{"formula": "non-crystalline GaF3", "case": "ligand transfer F* + Sn(acac)2 → acac* + SnF(acac), which hands acac to a top Ga atom (originally bonded to 5 F), 1.39 nm² cell", "xc": "r2SCAN+rVV10", "remark": "this method missed its lab check on barriers; a lower path may exist; one site of one small amorphous model", "activation barrier relative to the adsorbed state [eV]": 0.60, "relative energy of the transition state, with the separated reactants as zero [eV]": -1.14, "reverse barrier from the adsorbed products [eV]": 1.17}
{"formula": "Si(100)-(2×1), with one Cl on each dimer atom", "case": "etch step (*Ge)(*Si)(*SiCl)SiCl + Cl(g) → (*Si)(*SiCl)SiCl2 + *Ge• (Cl• breaking the Si-Ge back bond, from the Si side; Ge in place of one of the site's Si neighbours), 1.18 nm² cell", "xc": "r2SCAN+rVV10", "remark": "this method missed its lab check on barriers; its electronic state is in doubt; other bonds change too; semilocal DFT tends to lower or remove radicals' barriers; the etchant has already bound at the start; the path was followed in a higher electronic state; the saddle may be that of another motion", "barrier height above an intermediate [eV]": 0.40, "Ea,overall (largest rise from any state to a later one) [eV]": 0.40}
{"formula": "β-Si3N4(0001) terminated with 6.0 NH2 and 6.0 NH groups per nm²", "case": "reaction N-SiH(NMe2)2* + N → N-Si(NMe2)2* + NH (hydrogen abstraction by a radical; following N-H* + SiH(NMe2)3 → N-SiH(NMe2)2* + HNMe2; the grafted Si is bonded to one NH of the surface), 1.50 nm² cell", "xc": "rev-vdW-DF2//r2SCAN+rVV10", "remark": "not checked against measurements", "energy barrier relative to the adsorbed reactants [eV]": 0.30, "energy of the activated complex with the isolated reactants taken as zero [eV]": 0.14, "reverse barrier from the adsorbed products [eV]": 0.09, "overall energy barrier including desorption (largest rise from any state to a subsequent one) [eV]": 0.45}
{"formula": "α-cristobalite SiO2(101) with an F coverage of 4.9 nm⁻²", "case": "ligand transfer F* + GaCl3 → Cl* + GaFCl2, which hands Cl to a top Si atom (originally bonded to 3 O and 1 F), 1.63 nm² cell", "xc": "HSE06-D3(BJ)//r2SCAN+rVV10", "remark": "r2SCAN+rVV10 missed its lab check on barriers; a higher saddle may lie on the way", "activation barrier relative to the adsorbed state [eV]": 1.26, "relative energy of the transition state, with the separated reactants as zero [eV]": 0.72, "reverse barrier from the adsorbed products [eV]": 0.50, "overall barrier including desorption (largest rise from any state to a later one) [eV]": 1.38}
{"formula": "NH-terminated TiN(111) with NH at every N site of the next layer", "case": "reaction N-H* + Ta(NMe2)5 → N-Ta(NMe2)4* + HNMe2 (first ligand exchange), 0.93 nm² cell", "xc": "RPBE//r2SCAN+rVV10", "remark": "r2SCAN+rVV10 missed its lab check on barriers; crowded by its periodic images; the path was followed in a higher electronic state", "activation barrier relative to the adsorbed state [eV]": 3.64, "ΔE‡ measured from the infinitely separated reactants [eV]": 4.22, "Ea,rev (from an intermediate) [eV]": 0.50}
{"formula": "InF3(01-12)", "case": "ligand transfer F* + SnCl4 → Cl* + SnFCl3, which hands Cl to a top In atom (originally bonded to 6 F), 1.17 nm² cell", "xc": "HSE06-D3(BJ)//r2SCAN+rVV10", "remark": "r2SCAN+rVV10 missed its lab check on barriers; a higher saddle may lie on the way; a lower path may exist; the barrier may be largely the molecule's release from another site; the saddle may be that of another motion", "activation barrier relative to the adsorbed state [eV]": 0.82, "relative energy of the transition state, with the separated reactants as zero [eV]": -0.51, "reverse activation barrier relative to an intermediate [eV]": 0.40}
{"formula": "clean GaAs(110) surface", "case": "etch step *Ga + *AsH2 + HBr(g) → *Ga-Br + AsH3(g) (HBr turning AsH2 into AsH3; once the site has reacted with 2 HBr), 1.35 nm² cell", "xc": "HSE06-D3(BJ)//r2SCAN+rVV10", "remark": "not checked against measurements; the barrier may be largely the molecule's release from another site", "activation barrier relative to the adsorbed reactants [eV]": 0.46, "transition-state energy minus the sum of the isolated reactant energies [eV]": -0.29, "reverse barrier from the adsorbed products [eV]": 1.02}
{"formula": "HfF4(100)", "case": "ligand transfer F* + SiCl4 → Cl* + SiFCl3, which hands Cl to a top Hf atom (originally bonded to 6 F; already with 1 Cl in place of as many F), 1.52 nm² cell", "xc": "rev-vdW-DF2//r2SCAN+rVV10", "remark": "r2SCAN+rVV10 missed its lab check on barriers", "activation barrier relative to the adsorbed state [eV]": 0.90, "relative energy of the transition state, with the separated reactants as zero [eV]": 0.52, "reverse barrier from the adsorbed products [eV]": 0.72, "overall barrier including desorption (largest rise from any state to a later one) [eV]": 0.90}